With DFT-LDA, we obtain for sodium- and scandium-codoped wurtzite ZnO, with 8.33% and 8.33% of cation sites occupied, respectively (zero external stress, random alloy modelled by one Zn₄₀Na₄Sc₄O₄₈ SQS) (remark: the same calculation in r2SCAN+rVV10 missed its lab check) an ε_∞,⊥ of 4.59 and a high-frequency relative permittivity ε_∞ along c of 4.65.

Calculations on a Zr atom (in a molecule with no bond to the surface; bonded to 4 N) of intact adsorbed Zr(NMe2)4 on α-cristobalite SiO2(101) with 4.9 single silanols per nm² (coverage 0.61 per nm²) with HSE06 ΔSCF on r²SCAN+rVV10 geometries (remark: not checked against measurements; at best metastable, as a reacted form is lower; less sure for a transition metal in a compound) yield a core-level Zr 3d5/2 binding-energy shift relative to Zr bonded to 4 N in gaseous Zr(NMe2)4 of 0.82 eV.

Calculations on a silver substitutional on zinc next to a magnesium substitutional on zinc (Ag_Zn–Mg_Zn) in wurtzite ZnO (charge +1, spin 1, about C1 symmetry, nucleus: Zn with 4 O at 1.95 to 2.01 Å, 3.41 Å from the atom with the most spin) with HSE (remark: the isotropic part lacks core polarization) yield a ⁶⁷Zn HFC tensor eigenvalue of least magnitude of -5.19 MHz, a principal component of A(⁶⁷Zn) with the second-largest absolute value of -5.63 MHz and a zinc-67 hyperfine interaction along the principal axis of strongest coupling of -7.28 MHz.

With PBEsol ΔSCF on r²SCAN+rVV10 geometries, we obtain for a C atom (bonded to 2 H and 2 C) of intact adsorbed CpH on bare NiSi (010) substrate (Pnma axes, b < a, c) (adsorbate coverage of 0.89 per nm²) (remark: its lab check passed, but had no case like this; the thin slab distorts; the surface is metastable, as it has a lower form) a C 1s binding energy (referenced to the Fermi level, calibrated to one measured line) of 284.51 eV.

With r²SCAN+rVV10, we obtain for the ligand transfer F* + Zn(CH3)2 → CH3* + ZnF(CH3), which hands CH3 to a top Al atom (originally bonded to 2 O and 2 F) on (0001) surface of fluorinated α-Al₂O₃, 10.2 F atoms/nm² (1.37 nm^2 surface supercell) (remark: this method missed its lab check on barriers; a more strongly bound state lies off this path; the starting site has a lower form) an overall barrier including desorption (largest rise from any state to a later one) of 1.25 eV.

With r²SCAN-D4//ωB97X-D3(BJ), we obtain for the gas-phase ligand exchange Sc(Me-amd)Cp2 + AlCl3 → ScCp2Cl + Al(Me-amd)Cl2 (Me-amd: N,N'-dimethylacetamidinate) (remark: not checked against measurements) a ΔH_rxn at 298 K of -86.7 kJ mol⁻¹.

With PBEsol on HSE06 geometries, we obtain for a fluorine substitutional on carbon next to a silicon-on-carbon antisite (F_C–Si_C) in 4H-SiC in P6₃mc, hexagonal (4H polytype, charge 0, spin 1/2, on the quasi-cubic site of C and the quasi-cubic site of C, about C1 symmetry, nucleus: C with 4 Si at 1.86 to 1.91 Å, 4.98 Å from the atom with the most spin) a carbon-13 contact hyperfine coupling of 29.4 MHz, a dipolar ¹³C hyperfine coupling constant T (A∥ = a_iso + 2T) of 4.86 MHz and a net spin within the atom's Voronoi cell of 0.045 electrons.

With DLPNO-CCSD(T)/CBS//B3LYP-D4 plus ωB97M-V/SMD solvation, we obtain for HF attack on a SiF₃-OSi(OH)₃ cluster representing SiO₂ with Si–O bond rupture in aqueous medium (extra explicit waters: 2, etchant: 1 M, mechanism: associative) (remark: this method missed its lab check; the change with temperature is unreliable) a log10 of the pseudo-first-order Eyring rate constant per bond in s⁻¹ at 80 °C and 1 mol/L etchant of 3.6.

Calculations on a silicon substitutional on arsenic (Si_As) in Al₈SbAs₇ in F-43m, cubic (ordered compound, not a random alloy, Wyckoff site 4b, 4 × Al at d_avg = 2.48 Å) with r²SCAN yield a QTAIM charge of the Si atom with the defect in the -1 charge state of -2.39 e.

Calculations on an ordered monolayer of the carboxylic acid C7H5F9O2 (R-COOH → RCOO* + ½ H2, R = 1H,1H,2H,2H-perfluorohexyl) on clean copper (100) surface (molecular coverage 2.63 nm⁻², 1 per periodic cell) with rev-vdW-DF2 (remark: this kind of calculation missed its lab check; such changes were mostly too negative) yield a coating-induced work function change of 0.07 eV.

With HSE06 ΔSCF on r²SCAN+rVV10 geometries, we obtain for an F atom (in C5HF6O2; bonded to C; F-C 1.32 Å; one of 2 alike) of reacted hexafluoroacetylacetone (enol) (split into C5HF6O2 (on Hf and O) and H (on O)) on clean (001)-oriented monoclinic HfO₂ surface (adsorbate coverage of 0.95 per nm²) (remark: not checked against measurements; the surface is metastable, as it has a lower form; other products may be lower) a core-level F 1s binding-energy shift (relative to F bonded to C in gaseous Hhfac, F-C 1.35 Å) of -1.09 eV.

With r²SCAN+rVV10, we obtain for one adsorbed Ga atom on an W(110) substrate (remark: this method missed its lab check on barriers) a lowest hopping diffusion barrier of 0.533 eV.